Relaxed structures from a DFT study of these cases:
- the reaction Hf* + CO(g) → Hf(CO)* at the added Hf atom (originally bonded to 6 F) on HfF4(100) with one added HfF4 unit
- the reaction Hf(CO)* + 4 F* → HfF4(CO)(g) at the added Hf atom (originally bonded to 6 F) on HfF4(100) with one added HfF4 unit
- the reaction Hf* + 4 F* → HfF4(g) at the added Hf atom (originally bonded to 6 F) on HfF4(100) with one added HfF4 unit
- the reaction Hf* + 4 F* + CO(g) → HfF4(CO)(g) at the added Hf atom (originally bonded to 6 F) on HfF4(100) with one added HfF4 unit
- the etch reaction HfF4(s) + CO(g) → HfF4(CO)(g) of bulk HfF4 (C2/c)
- the added Hf atom (originally bonded to 6 F) carrying 1 CO on HfF4(100) with one added HfF4 unit

They can include metastable forms and reference structures, such as a clean host or a free molecule. Learned potentials proposed many of the starting structures, and made any amorphous part.

A slab (CF132Hf33O), relaxed in r2SCAN+rVV10 with the first 54 atoms held:
167
Lattice="12.5099 0 0 -3.1301 12.1119 0 0 0 35" pbc="T T F"
F 6.862 3.337 6
F -0.847 4.198 6.009
F -0.958 9.393 6
F 3.844 10.254 6.009
F 12.185 1.041 6.611
F 3.534 3.062 6.595
F 4.365 7.097 6.611
F 8.224 9.118 6.595
F 9.27 5.714 6.898
F 1.45 11.769 6.898
F 7.005 0.626 7.086
F -0.815 6.682 7.086
F 9.272 3.13 7.294
F 1.452 9.186 7.294
Hf 7.364 2.529 7.61
Hf 10.753 4.718 7.566
Hf -0.456 8.585 7.61
Hf 2.933 10.774 7.566
F 1.586 2.205 8.095
F 6.276 8.261 8.095
F 4.196 5.037 8.199
F 8.885 11.093 8.199
F 5.468 2.561 8.308
F 10.158 8.617 8.308
F 11.482 2.902 8.389
F 3.661 8.958 8.389
Hf -0.117 1.059 8.47
Hf 3.429 3.119 8.461
Hf 4.573 7.115 8.47
Hf 8.118 9.175 8.461
F 7.421 4.031 8.985
F -0.319 5.206 9.028
F -0.399 10.087 8.985
F 4.371 11.262 9.028
F 1.973 4.347 9.243
F 6.662 10.404 9.243
F 10.512 0.708 9.254
F 3.602 1.217 9.28
F 8.157 1.512 9.276
F 6.129 6.044 9.302
F 2.691 6.764 9.254
F 8.292 7.274 9.28
F 0.337 7.568 9.277
F -1.691 12.1 9.302
F 9.638 5.04 9.384
F 1.818 11.096 9.384
F 0.243 1.979 10.409
F 4.248 3.604 10.396
Hf 7.881 5.522 10.368
Hf 1.084 5.927 10.354
F 4.932 8.034 10.409
F 8.938 9.661 10.396
Hf 0.06 11.578 10.368
Hf 5.774 11.983 10.354
F 7.176 0.326 11.426
F 6.289 4.591 11.419
F 2.771 5.389 11.431
F -0.667 6.384 11.403
F 0.849 9.925 11.395
F 5.284 10.253 11.446
F -1.523 10.653 11.415
F 7.446 11.443 11.421
F 4.663 0.393 11.5
F 2.286 0.931 11.511
F 9.455 1.522 11.511
F 8.68 3.913 11.457
F 0.609 4.202 11.474
F 9.349 6.43 11.525
F 6.974 6.97 11.52
F 1.627 7.553 11.528
F -0.02 0.389 12.292
Hf 0.913 2.268 12.336
Hf 4.388 4.42 12.317
F 4.695 6.433 12.337
Hf 5.607 8.327 12.332
F 7.473 9.128 12.346
Hf 9.07 10.481 12.3
F 2.794 3.076 12.387
F 5.194 2.572 12.733
F 3.613 8.596 12.729
F 9.859 8.625 12.735
F 11.437 2.583 12.768
F 2.576 10.799 12.94
Hf 5.97 0.703 13.125
F 7.562 2.051 13.13
Hf 9.421 2.866 13.124
F 10.334 4.761 13.144
Hf 10.655 6.776 13.134
F -0.264 8.148 13.124
Hf 1.618 8.946 13.079
F -0.128 5.766 13.819
F 8.036 4.221 13.945
F 5.658 4.764 13.947
F 5.592 9.684 13.921
F 0.324 10.342 13.853
F -2.146 10.829 13.898
F 4.066 0.544 13.976
F 9.728 0.938 13.993
F 1.558 1.16 13.989
F 0.971 3.571 14.002
F 3.157 4.911 14.022
F 8.695 6.605 14.007
F 6.283 7.28 14.038
F 7.876 10.929 13.965
F 4.436 11.826 14.029
F 1.911 7.127 14.087
F 2.454 9.428 15.005
Hf -0.665 11.709 15.044
F 6.108 1.438 15.089
F 10.033 3.152 15.06
Hf 1.404 5.3 15.066
Hf 7.152 5.689 15.087
F -1.717 7.402 15.063
Hf 6.157 11.304 15.099
F -0.962 9.786 15.862
F 2.84 1.318 16.131
F -0.259 4.378 16.053
F 6.992 9.681 16.058
F 8.418 0.76 16.226
F 6.706 3.87 16.178
F 8.831 5.152 16.182
F 5.389 6.037 16.171
F 0.429 6.716 16.16
F 4.535 10.442 16.192
F 1.058 11.309 16.18
F -2.248 11.913 16.34
F 2.187 3.871 16.406
F 2.808 6.283 16.361
F 7.54 7.226 16.441
F 7.611 12.053 16.371
Hf 2.596 10.198 16.922
Hf 6.96 1.987 16.99
F 11.311 2.205 17.047
Hf 10.44 4.094 16.974
F 1.101 8.827 17.006
Hf -0.905 8.046 17.079
F 4.92 2.326 17.192
F 10.754 6.105 17.263
F 9.624 8.468 17.253
F 6.272 0.022 17.351
F 8.753 2.941 17.377
F 3.62 8.503 17.546
Hf 3.015 2.587 17.822
Hf 4.178 6.525 17.822
Hf 12.088 0.478 17.891
F 1.048 2.001 17.904
Hf 7.583 8.741 17.909
F 4.076 4.519 17.985
F 8.574 10.56 18.147
F -0.867 9.796 18.334
F 5.938 7.243 18.385
F 6.111 9.791 18.531
F 3.373 0.689 18.57
F 1.74 10.516 18.72
F 10.724 4.027 18.827
F -0.271 7.422 18.766
F 6.845 2.098 18.861
F -2.044 11.989 19.163
F 10.933 0.822 19.322
F 3.253 6.598 19.456
F 8.256 8.005 19.506
F 2.749 3.048 19.624
Hf -0.202 11.101 19.78
C 0.717 9.004 20.733
F 1.038 11.875 20.979
F -1.361 10.584 21.179
O 1.12 8.142 21.321

A slab (CF132Hf33O), relaxed in r2SCAN+rVV10 with the first 54 atoms held:
167
Lattice="12.5099 0 0 -3.1301 12.1119 0 0 0 35" pbc="T T F"
F 6.862 3.337 6
F -0.847 4.198 6.009
F -0.958 9.393 6
F 3.844 10.254 6.009
F 12.185 1.041 6.611
F 3.534 3.062 6.595
F 4.365 7.097 6.611
F 8.224 9.118 6.595
F 9.27 5.714 6.898
F 1.45 11.769 6.898
F 7.005 0.626 7.086
F -0.815 6.682 7.086
F 9.272 3.13 7.294
F 1.452 9.186 7.294
Hf 7.364 2.529 7.61
Hf 10.753 4.718 7.566
Hf -0.456 8.585 7.61
Hf 2.933 10.774 7.566
F 1.586 2.205 8.095
F 6.276 8.261 8.095
F 4.196 5.037 8.199
F 8.885 11.093 8.199
F 5.468 2.561 8.308
F 10.158 8.617 8.308
F 11.482 2.902 8.389
F 3.661 8.958 8.389
Hf -0.117 1.059 8.47
Hf 3.429 3.119 8.461
Hf 4.573 7.115 8.47
Hf 8.118 9.175 8.461
F 7.421 4.031 8.985
F -0.319 5.206 9.028
F -0.399 10.087 8.985
F 4.371 11.262 9.028
F 1.973 4.347 9.243
F 6.662 10.404 9.243
F 10.512 0.708 9.254
F 3.602 1.217 9.28
F 8.157 1.512 9.276
F 6.129 6.044 9.302
F 2.691 6.764 9.254
F 8.292 7.274 9.28
F 0.337 7.568 9.277
F -1.691 12.1 9.302
F 9.638 5.04 9.384
F 1.818 11.096 9.384
F 0.243 1.979 10.409
F 4.248 3.604 10.396
Hf 7.881 5.522 10.368
Hf 1.084 5.927 10.354
F 4.932 8.034 10.409
F 8.938 9.661 10.396
Hf 0.06 11.578 10.368
Hf 5.774 11.983 10.354
F 7.153 0.306 11.403
F 6.275 4.61 11.404
F 2.774 5.399 11.427
F -0.665 6.384 11.413
F 0.875 9.951 11.418
F -1.529 10.656 11.423
F 7.467 11.453 11.417
F 4.672 0.378 11.5
F 2.29 0.924 11.525
F 9.446 1.506 11.53
F 8.643 3.918 11.475
F 0.604 4.208 11.461
F 9.355 6.465 11.483
F 6.973 6.979 11.518
F 1.603 7.56 11.52
F 5.302 10.258 11.451
F -0.003 0.393 12.34
Hf 0.914 2.27 12.328
Hf 4.387 4.428 12.31
Hf 5.601 8.33 12.338
Hf 9.069 10.486 12.321
F 2.78 3.085 12.368
F 4.682 6.449 12.365
F 7.476 9.135 12.372
F 5.185 2.582 12.706
F 11.43 2.576 12.715
F 3.595 8.635 12.702
F 9.869 8.63 12.735
F 10.314 4.753 13.039
Hf 5.971 0.721 13.108
F 7.553 2.078 13.066
Hf 9.436 2.863 13.139
Hf 10.637 6.764 13.097
Hf 1.606 8.938 13.12
F 2.534 10.821 13.109
F -0.256 8.106 13.179
F 0.225 10.354 13.797
F 4.019 0.643 13.933
F 5.722 4.754 13.909
F -0.241 5.737 13.91
F 5.565 9.671 13.936
F -2.163 10.831 13.941
F 4.509 11.874 13.919
F 1.582 1.225 14.042
F 0.901 3.604 13.952
F 3.197 4.862 14.017
F 8.684 6.547 13.951
F 1.939 6.981 13.967
F 6.308 7.28 14.026
F 7.829 10.956 13.982
F 9.736 1.014 14.08
F 8.096 4.14 14.08
F 10.233 3.251 15.04
Hf 1.407 5.288 15.029
F -1.797 7.435 15.038
F 2.228 9.197 15.049
Hf -0.611 11.761 15.027
F 6.128 1.47 15.051
Hf 7.157 5.684 15.087
Hf 6.098 11.311 15.107
F 1.23 11.297 15.906
F 2.286 3.649 16.089
F 5.348 6.055 16.086
F 0.452 6.849 16.052
F 6.884 9.695 16.1
F -0.897 9.914 16.051
F 4.388 10.524 16.102
F 8.356 0.754 16.227
F 6.722 3.946 16.232
F -0.132 4.427 16.225
F 8.933 5.232 16.206
F -2.319 11.957 16.228
F 2.901 1.14 16.391
F 7.516 7.214 16.405
F 7.536 12.069 16.436
F 2.691 6.023 16.483
Hf -0.966 8.074 16.939
Hf 6.914 2.009 16.981
Hf 10.471 4.112 16.992
F 3.667 8.325 17.01
F 9.552 8.565 16.962
F 11.347 2.217 17.138
F 4.892 2.401 17.107
Hf 2.552 10.188 17.067
F 8.771 2.933 17.266
F 1.03 8.816 17.311
F 6.196 0.108 17.402
F 10.913 6.16 17.401
Hf 12.121 0.428 17.839
Hf 2.975 2.78 17.775
Hf 4.195 6.557 17.774
Hf 7.603 8.718 17.878
F 1.124 1.828 17.983
F 4.249 4.534 18.017
F 8.61 10.538 18.13
F 5.966 7.258 18.347
F 0.929 11.084 18.338
F 6.22 9.777 18.652
F -1.071 8.546 18.764
F 6.825 2.203 18.859
F 2.029 3.961 18.92
F 10.556 4.054 18.862
F 3.174 9.998 18.85
F -1.848 11.672 19.01
F 3.493 1.423 19.18
F 8.421 7.869 19.346
F 3.28 6.776 19.392
F 11.268 0.775 19.473
Hf -0.103 11.577 20.006
C 2.248 11.931 20.732
F 0.07 9.941 20.898
O 3.285 12.106 21.106
F 2.642 0.526 21.522

A slab (CF132Hf33O), relaxed in r2SCAN+rVV10 with the first 54 atoms held:
167
Lattice="12.5099 0 0 -3.1301 12.1119 0 0 0 35" pbc="T T F"
F 6.862 3.337 6
F -0.847 4.198 6.009
F -0.958 9.393 6
F 3.844 10.254 6.009
F 12.185 1.041 6.611
F 3.534 3.062 6.595
F 4.365 7.097 6.611
F 8.224 9.118 6.595
F 9.27 5.714 6.898
F 1.45 11.769 6.898
F 7.005 0.626 7.086
F -0.815 6.682 7.086
F 9.272 3.13 7.294
F 1.452 9.186 7.294
Hf 7.364 2.529 7.61
Hf 10.753 4.718 7.566
Hf -0.456 8.585 7.61
Hf 2.933 10.774 7.566
F 1.586 2.205 8.095
F 6.276 8.261 8.095
F 4.196 5.037 8.199
F 8.885 11.093 8.199
F 5.468 2.561 8.308
F 10.158 8.617 8.308
F 11.482 2.902 8.389
F 3.661 8.958 8.389
Hf -0.117 1.059 8.47
Hf 3.429 3.119 8.461
Hf 4.573 7.115 8.47
Hf 8.118 9.175 8.461
F 7.421 4.031 8.985
F -0.319 5.206 9.028
F -0.399 10.087 8.985
F 4.371 11.262 9.028
F 1.973 4.347 9.243
F 6.662 10.404 9.243
F 10.512 0.708 9.254
F 3.602 1.217 9.28
F 8.157 1.512 9.276
F 6.129 6.044 9.302
F 2.691 6.764 9.254
F 8.292 7.274 9.28
F 0.337 7.568 9.277
F -1.691 12.1 9.302
F 9.638 5.04 9.384
F 1.818 11.096 9.384
F 0.243 1.979 10.409
F 4.248 3.604 10.396
Hf 7.881 5.522 10.368
Hf 1.084 5.927 10.354
F 4.932 8.034 10.409
F 8.938 9.661 10.396
Hf 0.06 11.578 10.368
Hf 5.774 11.983 10.354
F 7.174 0.328 11.425
F 6.289 4.592 11.421
F 2.77 5.39 11.435
F -0.665 6.379 11.404
F 0.846 9.932 11.404
F 5.284 10.255 11.446
F -1.524 10.654 11.409
F 7.447 11.444 11.423
F 4.665 0.395 11.498
F 2.287 0.931 11.51
F 9.453 1.523 11.51
F 8.683 3.912 11.458
F 0.612 4.201 11.473
F 9.348 6.423 11.53
F 6.975 6.971 11.52
F 1.631 7.557 11.522
F -0.019 0.39 12.298
Hf 0.914 2.269 12.338
Hf 4.386 4.42 12.319
F 4.694 6.433 12.339
Hf 5.609 8.327 12.33
F 7.474 9.13 12.345
Hf 9.073 10.481 12.297
F 2.795 3.076 12.388
F 5.194 2.572 12.738
F 3.616 8.598 12.727
F 9.859 8.624 12.726
F 11.436 2.586 12.767
F 2.572 10.796 12.947
Hf 5.97 0.7 13.122
F 7.563 2.048 13.138
Hf 9.422 2.866 13.125
Hf 10.656 6.779 13.141
F -0.261 8.146 13.109
Hf 1.621 8.941 13.08
F 10.334 4.76 13.161
F -0.127 5.77 13.819
F 8.034 4.225 13.938
F 5.655 4.765 13.948
F 5.598 9.682 13.92
F 0.332 10.317 13.889
F -2.129 10.822 13.886
F 4.061 0.535 13.972
F 9.735 0.931 13.981
F 1.569 1.165 13.989
F 0.968 3.573 14.003
F 3.154 4.904 14.03
F 8.696 6.609 14.013
F 6.283 7.28 14.037
F 7.888 10.925 13.971
F 4.44 11.821 14.019
F 1.916 7.122 14.082
F 2.471 9.412 15.007
Hf -0.667 11.707 15.047
F 6.106 1.425 15.089
F 10.019 3.135 15.071
Hf 1.397 5.304 15.072
Hf 7.152 5.689 15.083
F -1.715 7.43 15.058
Hf 6.163 11.304 15.091
F -0.98 9.83 15.917
F -0.27 4.388 16.047
F 6.995 9.684 16.055
F 8.409 0.767 16.204
F 2.834 1.299 16.161
F 6.711 3.862 16.167
F 8.821 5.139 16.185
F 5.393 6.032 16.174
F 0.425 6.732 16.152
F 4.541 10.443 16.188
F 1.079 11.316 16.174
F -2.295 11.953 16.284
F 2.16 3.862 16.421
F 2.801 6.275 16.369
F 7.544 7.223 16.437
F 7.587 12.073 16.379
Hf 2.605 10.192 16.912
Hf 6.958 1.985 16.977
Hf 10.436 4.092 16.98
F 1.095 8.848 17.012
F 11.35 2.219 17.068
Hf -0.903 8.05 17.118
F 4.921 2.341 17.151
F 10.744 6.102 17.246
F 9.619 8.46 17.283
F 6.285 0.018 17.356
F 8.747 2.927 17.394
F 3.62 8.496 17.547
Hf 3.03 2.597 17.824
Hf 4.18 6.525 17.824
Hf 12.095 0.46 17.89
Hf 7.567 8.73 17.908
F 1.085 1.961 17.983
F 4.077 4.514 17.958
F 8.524 10.555 18.13
F 5.953 7.221 18.385
F -0.876 9.79 18.399
F 6.073 9.766 18.515
F 3.501 0.71 18.58
F 1.773 10.529 18.726
F 10.694 4.037 18.835
F -0.255 7.381 18.757
F 6.804 2.075 18.859
F -2.04 11.844 19.074
F 10.958 0.813 19.337
F 3.311 6.554 19.482
F 8.237 8.05 19.532
F 2.859 3.026 19.646
Hf -0.124 11.136 19.767
C 4.989 0.021 20.927
F 0.313 9.673 20.869
F 2.352 0.003 21.25
O 5.808 0.459 21.55

A slab (CF132Hf33O), relaxed in r2SCAN+rVV10 with the first 54 atoms held:
167
Lattice="12.5099 0 0 -3.1301 12.1119 0 0 0 35" pbc="T T F"
F 6.862 3.337 6
F -0.847 4.198 6.009
F -0.958 9.393 6
F 3.844 10.254 6.009
F 12.185 1.041 6.611
F 3.534 3.062 6.595
F 4.365 7.097 6.611
F 8.224 9.118 6.595
F 9.27 5.714 6.898
F 1.45 11.769 6.898
F 7.005 0.626 7.086
F -0.815 6.682 7.086
F 9.272 3.13 7.294
F 1.452 9.186 7.294
Hf 7.364 2.529 7.61
Hf 10.753 4.718 7.566
Hf -0.456 8.585 7.61
Hf 2.933 10.774 7.566
F 1.586 2.205 8.095
F 6.276 8.261 8.095
F 4.196 5.037 8.199
F 8.885 11.093 8.199
F 5.468 2.561 8.308
F 10.158 8.617 8.308
F 11.482 2.902 8.389
F 3.661 8.958 8.389
Hf -0.117 1.059 8.47
Hf 3.429 3.119 8.461
Hf 4.573 7.115 8.47
Hf 8.118 9.175 8.461
F 7.421 4.031 8.985
F -0.319 5.206 9.028
F -0.399 10.087 8.985
F 4.371 11.262 9.028
F 1.973 4.347 9.243
F 6.662 10.404 9.243
F 10.512 0.708 9.254
F 3.602 1.217 9.28
F 8.157 1.512 9.276
F 6.129 6.044 9.302
F 2.691 6.764 9.254
F 8.292 7.274 9.28
F 0.337 7.568 9.277
F -1.691 12.1 9.302
F 9.638 5.04 9.384
F 1.818 11.096 9.384
F 0.243 1.979 10.409
F 4.248 3.604 10.396
Hf 7.881 5.522 10.368
Hf 1.084 5.927 10.354
F 4.932 8.034 10.409
F 8.938 9.661 10.396
Hf 0.06 11.578 10.368
Hf 5.774 11.983 10.354
F 7.155 0.326 11.4
F 6.285 4.589 11.413
F 2.772 5.389 11.429
F -0.67 6.41 11.4
F 0.875 9.917 11.372
F 5.292 10.259 11.45
F -1.523 10.656 11.426
F 7.463 11.449 11.412
F 4.644 0.382 11.532
F 2.281 0.928 11.51
F 9.453 1.512 11.516
F 8.67 3.916 11.455
F 0.605 4.207 11.471
F 9.349 6.453 11.5
F 6.968 6.964 11.525
F 1.609 7.544 11.542
F -0.013 0.395 12.329
Hf 0.916 2.261 12.337
Hf 4.387 4.42 12.309
F 4.686 6.433 12.344
Hf 5.602 8.325 12.335
F 7.476 9.124 12.348
Hf 9.074 10.484 12.309
F 2.785 3.077 12.37
F 5.175 2.57 12.736
F 11.434 2.589 12.733
F 3.604 8.607 12.729
F 9.867 8.635 12.745
F 2.593 10.809 12.988
Hf 5.981 0.714 13.122
F 7.554 2.076 13.075
Hf 9.428 2.872 13.116
F 10.322 4.767 13.09
Hf 10.643 6.778 13.116
Hf 1.608 8.961 13.098
F -0.261 8.151 13.202
F 0.269 10.452 13.696
F -0.154 5.756 13.797
F 5.684 4.75 13.924
F 5.586 9.678 13.918
F 7.841 10.943 13.943
F 4.502 11.87 13.939
F 9.74 0.997 14.03
F 1.617 1.165 14.017
F 0.934 3.562 13.985
F 8.059 4.182 13.996
F 3.169 4.866 14.021
F 8.656 6.578 13.952
F 1.953 7.069 14.039
F 6.269 7.275 14.041
F -2.186 10.844 13.952
F 4.124 0.577 14.069
F 10.117 3.223 15.036
Hf 1.392 5.305 15.014
F 2.228 9.396 15.021
F 6.174 1.455 15.093
Hf 7.152 5.677 15.075
F -1.796 7.318 15.062
Hf 6.134 11.315 15.073
Hf -0.61 11.69 15.054
F -0.855 9.662 15.724
F -0.215 4.44 16.098
F 5.386 5.982 16.131
F 0.425 6.829 16.067
F 6.958 9.704 16.064
F 4.48 10.52 16.086
F 6.717 3.855 16.203
F 8.844 5.189 16.201
F 8.439 0.747 16.256
F 2.885 1.255 16.257
F 2.173 3.744 16.272
F 1.004 11.234 16.273
F 7.649 12.065 16.306
F 2.683 6.074 16.422
F 7.515 7.229 16.413
F -2.173 11.832 16.413
F 3.758 8.254 16.679
Hf 6.969 1.965 17.012
F 11.341 2.227 16.991
Hf 10.448 4.117 16.955
Hf -0.911 8.059 17.035
F 9.611 8.484 17.139
Hf 2.672 10.12 17.055
F 4.924 2.326 17.298
F 8.781 2.937 17.335
F 10.815 6.113 17.296
F 1.134 8.788 17.294
F 6.231 0.031 17.37
Hf 4.174 6.607 17.709
Hf 12.054 0.495 17.82
Hf 2.998 2.709 17.784
F 1.061 1.922 17.909
F 4.089 4.569 17.938
Hf 7.595 8.758 17.869
F -1.029 10.003 18.134
F 8.65 10.572 18.097
F 5.923 7.349 18.341
F 6.256 9.895 18.584
F 3.558 9.658 18.659
F 10.727 4.002 18.811
F 1.401 10.772 18.821
F 3.308 0.925 18.889
F 6.923 2.099 18.891
F -0.605 7.686 18.89
F 10.873 0.809 19.238
F 3.141 6.814 19.261
F -2.193 12.013 19.369
F 2.504 3.352 19.488
F 8.351 8.043 19.455
Hf -0.349 11.215 19.568
C -1.519 9.335 20.778
O -1.991 8.564 21.434
F 0.111 11.382 21.388
